| Formula | Space group | Case | Theory | Result |
|---|---|---|---|---|
| NiMgLa$_{2}$O$_{6}$ | R$\bar{3}$, No. 148 | - | r2SCAN+U | volume 11.4 Å³/atom |
| V3MoO6 | R3 | - | r2SCAN+U | density 5.40 g/cm³; energy above competing phases 14 meV/atom |
| (321)-oriented A15 AuV$_{3}$ surface | - | - | r²SCAN | work function 3.95 eV |
| Cd5SeS4 | I-4 | (210) surface | r2SCAN+rVV10 | surface energy 0.56 J/m2 |
| (11$\bar{2}$1)-oriented Zn$_{5}$Ca surface | P6/mmm, No. 191 | - | r²SCAN | work function 3.86 eV |
| Hf4NiIr | I422 | (100) surface | r²SCAN | work function 3.80 eV |
| ZrPbTl$_{2}$Se$_{4}$ | C2/c, No. 15 | gap: own, wavelength: 532, pitch: 239, height: 266 | r2SCAN, with independent particles | film's refractive index n at 532 nm 4.59; film's extinction coefficient k at 532 nm 1.07 |
| SnTe2 | R-3m | - | optB86b-vdW | density 6.60 g/cm³; energy above competing phases 97 meV/atom; states at Fermi level 0.79 per eV per atom |
| BaAu3Cd2 | Cmcm | (111) surface | r²SCAN | work function 4.07 eV |
| W5N6 | P63/mcm | - | r2SCAN+rVV10 | theoretical band gap 0.00 eV |
| ZnCu$_{2}$O$_{4}$ | I4$_{1}$/amd, No. 141 | temperature: 1000 | Boltzmann equation in r2SCAN+U | mean width of the phonons, as a share of their frequency, at 1000 K by the Boltzmann equation in r2SCAN+U 5.17 % |
| (11$\bar{2}$0)-oriented BiSb$_{3}$Te$_{6}$ surface | R3m, No. 160 | - | r2SCAN+rVV10 | surface energy 0.53 J/m2 |
| Li2Ca3Zn2P4 | C2/m | - | HSE | theoretical band gap 1.45 eV |
| PtTi$_{3}$N | R$\bar{3}$c, No. 167 | - | r2SCAN+rVV10 | energy of formation -1.38 eV/atom |
| Sc2Ge2O7 | Fd-3m | - | r²SCAN | bulk modulus 235 GPa |
| Al$_{5}$Cu$_{5}$Sc$_{2}$ | P$\bar{6}$m2, No. 187 | - | r²SCAN | energy of formation -0.34 eV/atom |